{"compound": "SiGe", "space_group": "P3m1, trigonal", "system": "(112̄0) facet, 4.0 Å film, hydrogen-capped", "method": "LDA", "remark": "doubtful: it includes the strain energy of another functional's geometry", "surface energy referenced to the bulk and molecular H₂ [J/m^2]": 0.169}
{"compound": "diamond-cubic Ge", "space_group": "Fd3̄m, cubic", "system": "(110) facet, 14.3 Å film, hydrogen-capped", "method": "r2SCAN+rVV10", "remark": "doubtful: it includes the strain energy of another functional's geometry", "surface energy referenced to the bulk and molecular H₂ [J/m^2]": 0.445}